Formula, Method, Remark, "Log10 of the rate constant in cm³ molecule⁻¹ s⁻¹ (100 °C, high-pressure limit)", "Log10 of the rate constant in cm³ molecule⁻¹ s⁻¹ (200 °C, high-pressure limit)", "Log10 of the rate constant in cm³ molecule⁻¹ s⁻¹ (300 °C, high-pressure limit)", "Log10 of the rate constant in cm³ molecule⁻¹ s⁻¹ (400 °C, high-pressure limit)"
gas-phase ligand exchange TiCpCl3 + Al(CH3)3 → Ti(CH3)Cl3 + Al(CH3)2Cp, transition-state theory with Eckart tunneling on PW6B95-D3(BJ)//ωB97X-D3(BJ), not checked against measurements; a lower saddle may exist, -36.6, -32.4, -29.6, -27.6
metathesis reaction CuCl + GeH4 → CuH + GeH3Cl in the gas phase, transition-state theory with Eckart tunneling on PBE0-D3(BJ)//ωB97X-D3(BJ), not checked against measurements, -16.4, -14.8, -13.9, -13.3